## trigonal CsAu3S2 [P-3m1]
r2SCAN+rVV10 results
mass per unit volume: 7.84 g cm⁻³
E_compound − E_competing phases: -30 meV atom⁻¹
cohesive energy Ec: 3.58 eV/atom

## monoclinic CuFeF4 [Pc]
r2SCAN+U results
mass per unit volume: 4.62 g cm⁻³
E_compound − E_competing phases: 50 meV atom⁻¹

## tetragonal Ba3In2Sn2 [P42/mnm]
r2SCAN results
mass per unit volume: 5.35 g cm⁻³
E_compound − E_competing phases: 58 meV atom⁻¹
cohesive energy Ec: 3.20 eV/atom
electronic DOS g(EF): 0.58 per eV per atom

## pyrochlore Bi2Ir2O7
r2SCAN results
mass per unit volume: 11.01 g cm⁻³
E_compound − E_competing phases: -9 meV atom⁻¹
cohesive energy Ec: 4.63 eV/atom
electronic DOS g(EF): 0.37 per eV per atom

## TiFeAs [P4/nmm], no spin
r2SCAN results
mass per unit volume: 7.19 g cm⁻³
cohesive energy Ec: 4.61 eV/atom
electronic DOS g(EF): 0.926 per eV per atom

## tetragonal Sc2Mg5TiNi2 [P4/mmm]
PBE results
mass per unit volume: 3.18 g cm⁻³
E_compound − E_competing phases: 20 meV atom⁻¹
cohesive energy Ec: 3.24 eV/atom
electronic DOS g(EF): 0.74 per eV per atom

## hexagonal Rh3HgPb2 [P6/mmm]
r2SCAN results
mass per unit volume: 12.42 g cm⁻³
cohesive energy Ec: 3.81 eV/atom
electronic DOS g(EF): 0.71 per eV per atom

## monoclinic Bi2InSe4Cl [C2/m]
r2SCAN+rVV10 results
mass per unit volume: 7.02 g cm⁻³
E_compound − E_competing phases: 3 meV atom⁻¹
cohesive energy Ec: 3.15 eV/atom

## tetragonal LiGaS2 [I-42d]
r2SCAN+rVV10 results
mass per unit volume: 2.97 g cm⁻³
E_compound − E_competing phases: -97 meV atom⁻¹
cohesive energy Ec: 3.89 eV/atom
expt.: LiGaS2 (Pna21): density 2.94 g/cm³ (calculated X-ray density)

## tetragonal FeGeSb2 [I-42d]
r2SCAN results
mass per unit volume: 5.50 g cm⁻³
cohesive energy Ec: 3.15 eV/atom
electronic DOS g(EF): 0.068 per eV per atom

## monoclinic Na2Cu2IrO6 [C2/m]
r2SCAN results
mass per unit volume: 5.88 g cm⁻³
E_compound − E_competing phases: 24 meV atom⁻¹
cohesive energy Ec: 4.18 eV/atom

## β-TiFeH [Pmma]
r2SCAN results
mass per unit volume: 5.94 g cm⁻³
E_compound − E_competing phases: 124 meV atom⁻¹
cohesive energy Ec: 4.15 eV/atom
electronic DOS g(EF): 0.39 per eV per atom